Relaxed structures from a DFT study of the reaction Si2H6(g) → SiH3* + SiH3* (dissociative adsorption; SiH3 goes to the Ge atom and SiH3 to the Sn atom) at neighbouring atoms of two dimers in one row (bare Ge and bare Sn) on otherwise H-covered Ge(001)-2×1

They can include metastable forms and reference structures, such as a clean host or a free molecule. Learned potentials proposed many of the starting structures, and made any amorphous part.

A slab (Ge111H52Si2Sn), relaxed in r2SCAN+rVV10 with the first 64 atoms held:
166
Lattice="16.001 0 0 0 16.001 0 0 0 27.5" pbc="T T F"
H 2 0.829 6
H 6 0.829 6
H 10.001 0.829 6
H 14.001 0.829 6
H 2 3.171 6
H 6 3.171 6
H 10.001 3.171 6
H 14.001 3.171 6
H 2 4.829 6
H 6 4.829 6
H 10.001 4.829 6
H 14.001 4.829 6
H 2 7.171 6
H 6 7.171 6
H 10.001 7.171 6
H 14.001 7.171 6
H 2 8.83 6
H 6 8.83 6
H 10.001 8.83 6
H 14.001 8.83 6
H 2 11.172 6
H 6 11.172 6
H 10.001 11.172 6
H 14.001 11.172 6
H 2 12.83 6
H 6 12.83 6
H 10.001 12.83 6
H 14.001 12.83 6
H 2 15.172 6
H 6 15.172 6
H 10.001 15.172 6
H 14.001 15.172 6
Ge 2 2 7
Ge 6 2 7
Ge 10.001 2 7
Ge 14.001 2 7
Ge 2 6 7
Ge 6 6 7
Ge 10.001 6 7
Ge 14.001 6 7
Ge 2 10.001 7
Ge 6 10.001 7
Ge 10.001 10.001 7
Ge 14.001 10.001 7
Ge 2 14.001 7
Ge 6 14.001 7
Ge 10.001 14.001 7
Ge 14.001 14.001 7
Ge 0 2 8.414
Ge 4 2 8.414
Ge 8.001 2 8.414
Ge 12.001 2 8.414
Ge 0 6 8.414
Ge 4 6 8.414
Ge 8.001 6 8.414
Ge 12.001 6 8.414
Ge 0 10.001 8.414
Ge 4 10.001 8.414
Ge 8.001 10.001 8.414
Ge 12.001 10.001 8.414
Ge 0 14.001 8.414
Ge 4 14.001 8.414
Ge 8.001 14.001 8.414
Ge 12.001 14.001 8.414
Ge 4.035 0.001 9.823
Ge 7.973 -0.001 9.829
Ge 15.971 0.001 9.821
Ge 4.025 3.999 9.815
Ge 7.961 4.001 9.818
Ge 12.038 4.002 9.817
Ge 15.974 3.998 9.816
Ge 4.031 8.001 9.819
Ge 7.974 8.004 9.826
Ge 12.041 8.004 9.821
Ge 15.976 8.001 9.819
Ge 4.032 12.003 9.822
Ge 7.959 11.998 9.831
Ge 12.022 11.994 9.836
Ge 15.968 12.003 9.82
Ge 12.027 15.999 9.828
Ge 2.002 -0.001 11.147
Ge 2 3.997 11.148
Ge 9.998 3.978 11.133
Ge 2.004 8.003 11.15
Ge 1.999 12.005 11.146
Ge 10.011 8.023 11.155
Ge 9.98 12.01 11.176
Ge 10 15.975 11.167
Ge 5.989 3.989 11.31
Ge 14.01 3.988 11.308
Ge 6 8.008 11.314
Ge 14.012 8.005 11.315
Ge 5.99 12.017 11.33
Ge 14.004 12.013 11.318
Ge 6.002 15.996 11.322
Ge 14.003 15.997 11.316
Ge 2.003 1.998 12.511
Ge 10.003 1.992 12.51
Ge 2.003 5.999 12.506
Ge 10.035 6 12.481
Ge 2.006 10.005 12.51
Ge 2.002 14.002 12.513
Ge 10.035 9.998 12.576
Ge 9.983 13.986 12.566
Ge 6.001 2 12.78
Ge 14.005 1.996 12.778
Ge 5.972 5.997 12.754
Ge 14.027 5.99 12.751
Ge 5.992 10 12.779
Ge 14.02 10.011 12.768
Ge 6.029 14.014 12.804
Ge 13.991 14.008 12.788
Ge 8.094 5.942 14.023
Ge 11.924 5.976 14.039
Ge 0.12 1.997 14.07
Ge 3.884 1.997 14.072
Ge 8.121 2.008 14.067
Ge 11.888 1.987 14.067
Ge 0.121 5.994 14.062
Ge 3.876 5.998 14.077
Ge 0.122 10.012 14.062
Ge 3.881 10.006 14.077
Ge 11.948 10.079 14.109
Ge 8.063 10.18 14.13
Ge 8.115 13.948 14.143
Ge 0.116 14.002 14.066
Ge 3.892 14.003 14.063
Ge 11.888 13.974 14.097
Ge 8.87 8.051 14.911
Ge 8.738 0.006 15.313
Ge 0.752 3.998 15.33
Ge 3.247 3.995 15.334
Ge 8.785 3.997 15.327
Ge 11.276 3.998 15.323
Ge 0.731 8.003 15.313
Ge 3.219 8.002 15.32
Ge 11.351 8.007 15.258
Ge 0.755 12.006 15.331
Ge 3.252 12.01 15.333
Ge 0.754 15.998 15.331
Ge 3.249 15.996 15.331
Ge 11.239 15.994 15.329
Ge 11.295 12.021 15.454
Sn 8.587 12.046 16.004
H 6.378 7.251 16.645
H 12.167 12.015 16.73
H 0.217 0.001 16.773
H 3.785 0.001 16.773
H 8.228 0.049 16.766
H 11.775 0.024 16.771
H 0.214 4.005 16.771
H 3.784 4.005 16.776
H 11.804 4.021 16.768
H 8.222 4.056 16.757
H 11.66 7.943 16.762
H 0.202 7.997 16.757
H 3.705 7.987 16.779
H 0.216 11.998 16.771
H 3.788 12.007 16.775
H 5.956 9.623 16.856
H 9.471 9.52 17.445
Si 6.446 8.415 17.57
Si 8.62 8.747 18.39
H 9.277 7.437 18.646
H 5.558 8.139 18.729
H 8.543 9.505 19.666

A slab (Ge111H52Si2Sn), relaxed in r2SCAN+rVV10 with the first 64 atoms held:
166
Lattice="16.001 0 0 0 16.001 0 0 0 27.5" pbc="T T F"
H 2 0.829 6
H 6 0.829 6
H 10.001 0.829 6
H 14.001 0.829 6
H 2 3.171 6
H 6 3.171 6
H 10.001 3.171 6
H 14.001 3.171 6
H 2 4.829 6
H 6 4.829 6
H 10.001 4.829 6
H 14.001 4.829 6
H 2 7.171 6
H 6 7.171 6
H 10.001 7.171 6
H 14.001 7.171 6
H 2 8.83 6
H 6 8.83 6
H 10.001 8.83 6
H 14.001 8.83 6
H 2 11.172 6
H 6 11.172 6
H 10.001 11.172 6
H 14.001 11.172 6
H 2 12.83 6
H 6 12.83 6
H 10.001 12.83 6
H 14.001 12.83 6
H 2 15.172 6
H 6 15.172 6
H 10.001 15.172 6
H 14.001 15.172 6
Ge 2 2 7
Ge 6 2 7
Ge 10.001 2 7
Ge 14.001 2 7
Ge 2 6 7
Ge 6 6 7
Ge 10.001 6 7
Ge 14.001 6 7
Ge 2 10.001 7
Ge 6 10.001 7
Ge 10.001 10.001 7
Ge 14.001 10.001 7
Ge 2 14.001 7
Ge 6 14.001 7
Ge 10.001 14.001 7
Ge 14.001 14.001 7
Ge 0 2 8.414
Ge 4 2 8.414
Ge 8.001 2 8.414
Ge 12.001 2 8.414
Ge 0 6 8.414
Ge 4 6 8.414
Ge 8.001 6 8.414
Ge 12.001 6 8.414
Ge 0 10.001 8.414
Ge 4 10.001 8.414
Ge 8.001 10.001 8.414
Ge 12.001 10.001 8.414
Ge 0 14.001 8.414
Ge 4 14.001 8.414
Ge 8.001 14.001 8.414
Ge 12.001 14.001 8.414
Ge 4.037 0 9.824
Ge 7.975 -0.001 9.829
Ge 15.969 0.001 9.82
Ge 4.024 3.998 9.815
Ge 7.964 4 9.817
Ge 12.039 4 9.817
Ge 15.971 3.999 9.819
Ge 4.03 8 9.819
Ge 7.975 8.003 9.826
Ge 12.036 8.003 9.823
Ge 15.974 8.001 9.82
Ge 4.032 12.003 9.822
Ge 7.963 11.999 9.828
Ge 12.024 11.998 9.831
Ge 15.966 12.002 9.822
Ge 12.024 15.999 9.829
Ge 2.001 0.001 11.144
Ge 1.999 3.998 11.148
Ge 10.002 3.981 11.132
Ge 1.999 12.005 11.145
Ge 2.003 8.005 11.15
Ge 10.007 8.024 11.159
Ge 9.988 12.011 11.166
Ge 9.998 15.971 11.175
Ge 5.99 3.986 11.305
Ge 14.006 3.993 11.315
Ge 6 8.011 11.312
Ge 14.007 8.004 11.315
Ge 5.993 12.018 11.326
Ge 14.001 12.009 11.32
Ge 6.005 15.991 11.325
Ge 14.001 15.999 11.314
Ge 2.002 1.999 12.511
Ge 10.003 1.993 12.509
Ge 2 6.001 12.507
Ge 10.026 5.995 12.483
Ge 2.003 10.007 12.512
Ge 1.999 14.004 12.509
Ge 10.012 10.014 12.56
Ge 9.978 13.979 12.572
Ge 5.972 5.993 12.744
Ge 6.002 1.998 12.779
Ge 14.003 1.997 12.778
Ge 14.019 5.997 12.765
Ge 5.998 10.006 12.774
Ge 14.007 10.004 12.773
Ge 6.036 14.009 12.811
Ge 13.987 14.009 12.784
Ge 8.093 5.92 14.012
Ge 0.119 1.998 14.069
Ge 3.885 1.996 14.071
Ge 8.12 1.994 14.067
Ge 11.886 1.984 14.068
Ge 0.123 5.999 14.07
Ge 3.88 5.997 14.069
Ge 11.906 5.979 14.054
Ge 0.118 10.008 14.064
Ge 3.885 10.014 14.073
Ge 11.919 10.077 14.1
Ge 8.076 10.186 14.111
Ge 0.11 14.006 14.061
Ge 3.89 14.007 14.057
Ge 11.887 13.971 14.097
Ge 8.117 13.919 14.165
Ge 8.834 8.035 14.938
Ge 0.753 3.998 15.331
Ge 3.25 3.997 15.33
Ge 8.776 3.983 15.329
Ge 11.269 3.991 15.328
Ge 0.747 8.006 15.323
Ge 3.242 8.004 15.317
Ge 11.321 8.014 15.275
Ge 0.743 12.009 15.324
Ge 3.237 12.019 15.326
Ge 0.752 15.999 15.33
Ge 3.247 15.996 15.329
Ge 8.738 15.993 15.313
Ge 11.239 15.99 15.328
Ge 11.293 12.019 15.456
Sn 8.592 12.014 16.039
H 12.188 12.005 16.717
H 0.215 0 16.772
H 11.775 0.022 16.771
H 8.233 0.052 16.768
H 0.22 4.003 16.774
H 3.787 4.008 16.774
H 8.214 4.045 16.761
H 11.792 4.013 16.775
H 0.224 8.001 16.77
H 3.763 7.984 16.768
H 11.62 7.967 16.784
H 8.368 8.064 16.835
H 0.212 12.003 16.768
H 3.756 12.033 16.775
H 3.783 15.999 16.772
H 6.385 6.694 16.871
H 5.591 10.272 16.94
Si 7.155 7.659 17.693
Si 5.967 9.606 18.207
H 7.757 6.965 18.858
H 4.748 9.211 18.958
H 6.809 10.492 19.043

A slab (Ge111H52Si2Sn), relaxed in r2SCAN+rVV10 with the first 64 atoms held:
166
Lattice="16.001 0 0 0 16.001 0 0 0 27.5" pbc="T T F"
H 2 0.829 6
H 6 0.829 6
H 10.001 0.829 6
H 14.001 0.829 6
H 2 3.171 6
H 6 3.171 6
H 10.001 3.171 6
H 14.001 3.171 6
H 2 4.829 6
H 6 4.829 6
H 10.001 4.829 6
H 14.001 4.829 6
H 2 7.171 6
H 6 7.171 6
H 10.001 7.171 6
H 14.001 7.171 6
H 2 8.83 6
H 6 8.83 6
H 10.001 8.83 6
H 14.001 8.83 6
H 2 11.172 6
H 6 11.172 6
H 10.001 11.172 6
H 14.001 11.172 6
H 2 12.83 6
H 6 12.83 6
H 10.001 12.83 6
H 14.001 12.83 6
H 2 15.172 6
H 6 15.172 6
H 10.001 15.172 6
H 14.001 15.172 6
Ge 2 2 7
Ge 6 2 7
Ge 10.001 2 7
Ge 14.001 2 7
Ge 2 6 7
Ge 6 6 7
Ge 10.001 6 7
Ge 14.001 6 7
Ge 2 10.001 7
Ge 6 10.001 7
Ge 10.001 10.001 7
Ge 14.001 10.001 7
Ge 2 14.001 7
Ge 6 14.001 7
Ge 10.001 14.001 7
Ge 14.001 14.001 7
Ge 0 2 8.414
Ge 4 2 8.414
Ge 8.001 2 8.414
Ge 12.001 2 8.414
Ge 0 6 8.414
Ge 4 6 8.414
Ge 8.001 6 8.414
Ge 12.001 6 8.414
Ge 0 10.001 8.414
Ge 4 10.001 8.414
Ge 8.001 10.001 8.414
Ge 12.001 10.001 8.414
Ge 0 14.001 8.414
Ge 4 14.001 8.414
Ge 8.001 14.001 8.414
Ge 12.001 14.001 8.414
Ge 4.036 0 9.825
Ge 7.974 -0.001 9.83
Ge 15.969 0 9.822
Ge 4.024 3.998 9.816
Ge 7.962 4.001 9.819
Ge 12.033 4.001 9.819
Ge 15.97 4 9.819
Ge 4.029 7.999 9.818
Ge 7.974 8.002 9.825
Ge 12.036 8 9.821
Ge 15.973 8 9.82
Ge 4.033 12.003 9.821
Ge 7.964 12 9.827
Ge 12.032 12.002 9.823
Ge 15.97 12.002 9.822
Ge 12.023 15.998 9.831
Ge 1.998 3.997 11.15
Ge 9.996 3.988 11.14
Ge 2.001 8.002 11.15
Ge 2.002 12.003 11.146
Ge 2.001 15.998 11.147
Ge 10.008 8.023 11.157
Ge 9.998 12.023 11.151
Ge 9.997 15.975 11.178
Ge 5.988 3.987 11.31
Ge 14.002 3.991 11.314
Ge 5.998 8.006 11.309
Ge 14.006 8.004 11.316
Ge 5.993 12.016 11.324
Ge 14.003 12.01 11.318
Ge 6.004 15.991 11.326
Ge 14 15.996 11.318
Ge 2 1.996 12.512
Ge 10 1.996 12.513
Ge 1.998 6 12.51
Ge 10.014 6.003 12.499
Ge 2.005 10.003 12.511
Ge 10.029 10.028 12.529
Ge 2.001 14.001 12.514
Ge 9.978 13.979 12.573
Ge 6 1.997 12.781
Ge 14 1.995 12.779
Ge 5.966 5.995 12.753
Ge 14.013 5.994 12.763
Ge 6 10.001 12.765
Ge 14.009 10.007 12.77
Ge 6.033 14.007 12.809
Ge 13.988 14.005 12.79
Ge 8.079 5.919 14.041
Ge 0.117 1.995 14.07
Ge 3.882 1.995 14.072
Ge 8.118 1.992 14.07
Ge 11.884 1.984 14.07
Ge 0.115 5.995 14.067
Ge 3.873 5.997 14.08
Ge 11.903 5.978 14.058
Ge 0.118 10.009 14.061
Ge 3.888 10.004 14.072
Ge 11.918 10.079 14.09
Ge 8.103 10.177 14.056
Ge 0.114 14 14.066
Ge 3.892 14.002 14.063
Ge 11.884 13.969 14.102
Ge 8.113 13.918 14.164
Ge 8.842 8.042 14.937
Ge 0.747 3.996 15.331
Ge 3.243 3.993 15.334
Ge 8.774 3.974 15.343
Ge 11.266 3.99 15.333
Ge 0.731 8.003 15.317
Ge 3.222 8.004 15.325
Ge 11.326 8.018 15.273
Ge 0.754 12.003 15.33
Ge 3.251 12.007 15.329
Ge 0.752 15.996 15.331
Ge 3.247 15.994 15.331
Ge 8.736 15.989 15.317
Ge 11.237 15.99 15.33
Ge 11.283 12.013 15.455
Sn 8.575 11.981 16.007
H 6.133 8.845 16.308
H 12.17 11.997 16.721
H 0.215 -0.001 16.774
H 3.782 0 16.774
H 8.23 0.048 16.771
H 11.772 0.023 16.774
H 0.212 4.002 16.773
H 3.778 4.002 16.778
H 8.218 4.024 16.776
H 11.793 4.01 16.779
H 0.204 8.001 16.763
H 3.718 7.995 16.785
H 11.631 7.984 16.78
H 8.395 8.162 16.82
H 0.218 11.995 16.773
H 3.788 12 16.773
Si 6.977 8.336 17.412
H 6.572 6.951 17.759
H 6.358 11.011 18.971
Si 7.161 9.798 19.241
H 8.583 10.145 19.458
H 6.638 9.101 20.445
